First-principles data

According to DFT-HSE06, a tungsten-for-yttrium substitution (W_Y) in YAl₃N₄ in Cm (alloy with an ordered atomic arrangement) has a r_min(W–N), charge state q = 0 of 1.94 Å and a W dopant offset from the lattice site at q = 0 of 0.24 Å.